Simulation summary

- AlW2Mo3 (space group Pm): DFT (LDA) electronic DOS in a window of about ±0.2 eV centered on the Fermi energy 0.565 states/eV per atom